First-principles data

formula	system	theory	remark	BE w.r.t. interstitial H at 8.5 Å into Si (BE > 0 if bound, EF = E_VBM of Si) [eV]
Si-site P complexed with H in the vicinity of the Si(001)–Si3N4 interface	9.3 Å into the Si from interface 1	r2SCAN meta-GGA	one site in one model; not checked against measurements	-0.45